cubic Zn4S3O [P-43m]; LDA (VWN) (remark: doubtful: it includes the strain energy of another functional's geometry); energy of mixing ΔE_mix (reference states: ZnS and ZnO, both in space group F-43m): 74.68 meV per atom